We ran rev-vdW-DF2//r²SCAN+rVV10 on the reaction O-H* + O-VO(OiPr)2* → (O)2VO(OiPr)* + iPrOH (later ligand exchange; following O-H* + VO(OiPr)3 → O-VO(OiPr)2* + iPrOH; the grafted V is bonded to one O of the surface) on amorphous SiO2 with a surface OH concentration of 4.1 per nm² (1.45 nm² surface cell) (remark: not checked against measurements; one patch of a glass that a learned potential made) and found that its reaction energy ΔE_r to the isolated products is 1.16 eV, its energy change of reaction up to the adsorbed products is 0.56 eV and its product desorption energy is 0.60 eV. We ran harmonic transition-state theory on rev-vdW-DF2 on the elementary step SiBr3I* → SiBr2I* + Br* on the Si-terminated (210) surface of HfSi (cell with b < c < a) (remark: this method missed its lab check on barriers; an adsorbate has partly split; a pose with a barely broken bond is lower; a lower path, on which other bonds change too, may exist; the barrier may be too low, as DFT didn't follow the whole path; it probably has a faster way to split) and found that its log10 of the rate constant of the forward reaction in s⁻¹ at 200 °C is 9.6, its log10 of the rate constant of the forward reaction in s⁻¹ at 300 °C is 10.0 and its log10 of the rate constant of the forward reaction in s⁻¹ at 400 °C is 10.2. When a complex of a Mg substitutional on Si and a missing Si atom (MgSi–VSi) in 4H-CSi (energetically preferred configuration in each charge state) is calculated with DFT-r2SCAN (remark: the spin is unsure; not checked against measurements), the lowest principal value of the defect elastic dipole, q = +1, Fermi energy at the valence-band maximum (expansion positive) is 2.2 eV, the elastic dipole tensor, middle principal component, q = +1, E_F at VBM, positive if the defect expands the lattice is 15.4 eV and the largest eigenvalue of the defect force-dipole tensor at charge +1, with the Fermi level at the valence band edge (positive when the defect expands the lattice) is 20.9 eV. When an added O atom (bonded to 3 Zr at 2.08 to 2.10 Å; 4.3 Å into the monoclinic ZrO2(010) from the electrode's outer plane) at interstitial O (4.3 Å into the monoclinic ZrO2(010) from the electrode's outer plane) in a stack of m-ZrO2(010) with TiN(001) top and bottom electrodes and 5.5 additional O atoms per nm² is calculated with DFT-r2SCAN (remark: one small model of the interface; includes a wider rearrangement of the stack), the q_Bader(O) in the ground state is -1.33 e and the number of electrons gained by the core-ionized atom in bands within ~1 eV of E_F is 0.00. When the metathesis reaction RhF6 + SiH(CH3)3 → RhHF5 + SiF(CH3)3 in the gas phase is calculated with ωB97X-D3(BJ) (remark: a species has a lower, rearranged form), the r_Rh–H (new bond in product 1) is 1.55 Å, the first-product Mayer bond order for the newly created Rh–H bond is 0.82 and the net atomic charge of Rh in the first product by Hirshfeld partitioning is 0.92 e. When a shorted metal-ferroelectric-metal structure of Pca2_1 HfO2(001) with Mo(110) as top and bottom electrodes (8 cation planes thick, bcc Mo strained to fit the film, abrupt single-domain model, polarization counted from cubic fluorite, with 1/2 O added for each outermost cation at its top interface) is calculated with r²SCAN+rVV10 (remark: not checked against measurements), the polarisation-induced change in mean electron barrier Δφ_n (both interfaces, up state minus down state) is -0.33 eV, the energy difference between the two polarisation directions (upward minus downward) is -0.01 J m⁻² and the first-order estimate of the voltage applied to the top electrode for equal stability of both polarities is 0.01 V. When a Si atom (bonded to N and 3 C; one of 2 alike) of intact adsorbed SiMe3(NHSiMe3) on bare hexagonal La2O3(0001) (coverage 0.83 per nm²) is calculated with r²SCAN+rVV10, the internuclear distance of the silicon-nitrogen bond is 1.76 Å, the d_min(Si–C) is 1.86 Å, the d_max(Si–C) is 1.87 Å and the height above the topmost non-hydrogen atom of the adsorbate-free surface is 3.5 Å. When one H2O molecule in amorphous SiCN:H with a hydrogen content of 21 at.% (simulation cell Si46N32C26H28) (at one cell's bottleneck, in a ring of 10 Si, 6 C and 4 N atoms, centred 1.71 Å from the nearest atom of the undisturbed glass, closest contact H to H 1.60 Å) is calculated with PBE0-D3(BJ) on r²SCAN+rVV10 geometries (remark: not checked against measurements; the glass is a bond-switching model; for the intact gas, which may also react with the glass), the bottleneck energy of the easiest permeation path through the glass, relative to the permeant in vacuum is -0.06 eV and the diffusion barrier (highest point on the lowest-barrier path through the glass, relative to the lowest-energy site) is 1.15 eV. When the band of the antisymmetric deformation of CH3 bonded to C (2 modes per cell) at the reacting site after the step Ge-H* + Hf(NEtMe)4 → Ge-NEtMe* + HfH(NEtMe)3 on Ge(100)-(2×1), with one H on each dimer atom (1.3 nm² cell) is calculated with r²SCAN+rVV10 (remark: the product may have lower forms), the intensity-weighted centroid of the harmonic frequencies is 1487 1/cm and the harmonic freq. (deuterated, H → D) is 1082 1/cm. We ran DD-PBE0 on HSE06 geometries on a complex of a Zn substitutional on Ga and a Zn substitutional on Ga (ZnGa–ZnGa) in GaP (charge -1, spin 1/2, about C2v symmetry, nucleus: P with 4 Ga at 2.35 to 2.37 Å, 3.84 Å from the atom with the most spin, mean of 4 alike) (remark: probably depends on the cell's size) and found that its net spin within the atom's Voronoi cell is 0.018 electrons. We ran r²SCAN ΔSCF on r²SCAN+rVV10 geometries on a Hf atom (bonded to 3 N and 5 C) of intact adsorbed HfCp(NMe2)3 on bare Al(111) (coverage 0.91 per nm²) (remark: not checked against measurements; less sure for a transition metal in a compound) and found that its initial-state part of the Hf 4f7/2 shift (relative to Hf bonded to 3 N and 5 C in gaseous HfCp(NMe2)3, after adding the adsorbate-free surface's work function) is 2.05 eV. When a complex of a Sc substitutional on Zr and the H interstitial (Sc_Zr–H_i) in m-O2Zr (charge -1, spin 1/2, about C1 symmetry, nucleus: O with 1 H at 0.98 Å, 1 Sc at 2.14 Å and 2 Zr at 2.22 to 2.24 Å, 2.22 Å from the atom with the most spin) is calculated with r²SCAN on HSE06 geometries (remark: this charge is never the stable one), the C_Q(¹⁷O) is -6.38 MHz and the net spin within the atom's Voronoi cell is 0.025 electrons. When an O atom (bonded to 4 In; 3.99 Å from the defect) at an O vacancy holding one H (charge +1; as H on metal; the missing O was bonded to 2 In and 1 Ga; nearest metals Ga at 1.8 Å, In at 2.1 Å, In at 2.6 Å, In at 3.2 Å and In at 3.7 Å) in amorphous In-Ga-Zn-O (In:Ga:Zn = 3:1:1) is calculated with DFT-r2SCAN (remark: not checked against measurements; a learned potential made the glass; without the cell's charged background, about 0.2 eV higher per unit of positive charge; with the core hole its sign may differ), the O 1s BE shift (initial state only) vs. mean O BE of the defect-free film is 0.50 eV and the initial-state O 1s core-level binding energy shift relative to the same atom in the defect-free structure is 0.08 eV. We ran r²SCAN molecular dynamics on the recoil ejection of O from the surface of hydroxylated anatase TiO2(001), with 4.7 terminal OH per nm² (10.4 eV primary knock-on atom O, 1.62 Å deeper than the outermost atom, 2 O–Ti bonds to the slab, directed along the normal toward vacuum, 1.28 nm² cell, 0 K, one simulation) and found that its restoring force on the oxygen atom at t = 4.92 fs is 5.08 eV/Å, its restoring force on the oxygen atom at t = 10.56 fs is 6.20 eV/Å, its restoring force on the oxygen atom at t = 16.55 fs is 3.94 eV/Å, its restoring force on the oxygen atom at t = 25.43 fs is 2.20 eV/Å, its restoring force on the oxygen atom at t = 37.43 fs is 1.23 eV/Å and its restoring force on the oxygen atom at t = 52.43 fs is 0.53 eV/Å. When a C atom (in a molecule with no bond to the surface; bonded to 3 H and Si; one of 6 alike) of intact adsorbed SiMe3(NHSiMe3) on amorphous HfO2 with 6.7 OH per nm² (coverage 0.84 per nm²) is calculated with PBEsol ΔSCF on r²SCAN+rVV10 geometries (remark: not checked against measurements; one small patch, and a learned potential made the glass), the core-level C 1s binding-energy shift (relative to C bonded to 3 H and Si in gaseous SiMe3(NHSiMe3)) is -0.91 eV. When the dissociation of Ru(CO)4* into Ru(CO)3* and CO* on the Al-terminated RuAl(100) slab precovered by CH3CH(CH2)CH3 at 1.9 per nm² (surface cell area 1.07 nm²) is calculated with r²SCAN+rVV10//rev-vdW-DF2 (remark: the same calculation in rev-vdW-DF2 missed its lab check on clean surfaces' barriers; the top lies below the separated reactants or products), the transition-state energy referenced to the vapor-phase reactant is -3.30 eV and the change in transition-state energy from the clean surface, with both energies relative to the gas is -0.16 eV.